formula, symmetry, system, theory, remark, result
WPt₉In₂, P4/mmm, "Zn replacing Pt (Zn_Pt) (site 1 of 4), 11.1% Zn substitution", r²SCAN-L, -, DOS near EF (about ±0.4 eV) 0.651 states/eV per atom
LaAgSeTe, R-3m, "neutral Se interstitial, 32-atom cell, from the pure elements", r2SCAN meta-GGA, -, formation enthalpy 0.50 eV
Ge₂Bi₂Te₅, R3m, "Al replacing Ge (Al_Ge) (site 2 of 2), sublattice concentration 1/8", r²SCANh, "doubtful: the k-mesh, or the interpolation on it, may be too coarse", calculated max. energy gap near EF 0.206 eV; calculated ε(lowest unoccupied) − ε(highest occupied) 0.206 eV
CaAg2In, P63/mmc, "(10-10) surface, 8.2 Å film", HSE06 hybrid DFT, doubtful: it includes the strain energy of another functional's geometry, surface energy 0.92 J m-2
In₈P₄As₃Sb, P3m1, "Se replacing As (Se_As) (site 3 of 3), sublattice concentration 1/9", DFT (PBEsol), -, energy of substitution 0.04 eV
RbTl₃I₄, Cmmm, "neutral missing Rb atom (v_Rb), pure-element reservoirs, 32-atom supercell", DFT (PBEsol), -, formation enthalpy 3.51 eV
CsLaSTe, R3m, "(11-20) surface, 11.2 Å film", DFT (PBEsol), -, calculated Eg 1.62 eV
Cu₂SbTe₃, Cc, "(010) surface, t_film = 22.0 Å", r2SCAN meta-GGA, -, average distance from each atom to its closest neighbor 2.585 angstrom; extent of the slab's atomic coordinates along the surface normal 19.56 angstrom; shortest interatomic distance 2.478 angstrom